Calculated properties

- In4GaP5 (R3m): r2SCAN lowest optical phonon at the zone centre (negative if imaginary) 41.37 cm⁻¹, mean lattice thermal conductivity at 300 K 35.13 W/(m K), lattice thermal conductivity across the c axis at 300 K 37.46 W/(m K), mean lattice thermal conductivity at 300 K with a single isotope of each element 35.51 W/(m K)
- scandium indium gallium nitride (Sc2In3Ga3N8) (P3m1, trigonal): HSE06 lowest optical phonon at the zone centre (negative if imaginary) 44.54 cm⁻¹
- barium strontium beryllium arsenide (BaSrBeAs2) (Cmc21, orthorhombic): PET-OMAD-S (machine-learned potential) bulk modulus 39 GPa
- Sc2TeSe (R-3m, rhombohedral): PBEsol longitudinal speed of sound in a polycrystal 4.799 km/s, transverse speed of sound in a polycrystal 2.584 km/s, elastic Debye temperature 306.7 K
- rubidium zinc gallium bromide (RbZnGaBr6) (P312, trigonal): PBEsol (remark: doubtful) hole mass (harmonic mean over directions) 1.363 m_e
- PbSi4C (Imm2, orthorhombic), uniaxial [010] strain of -1.2%: HSE06 lowest optical phonon at the zone centre (negative if imaginary) 62.94 cm⁻¹
- InAsO4 (indium arsenate) (I41/a, tetragonal), at the lattice parameters of BiAsO4: PBEsol (remark: without LO-TO splitting) top optical phonon 678 cm⁻¹
- BaBiO2Cl (I4mm, tetragonal): WC volume 20.9 Å³ per atom